formula, symmetry, functional, net magnetic moment [μB per atom]
CaTe2 (calcium telluride), Pa-3, DFT (r2SCAN), 0.0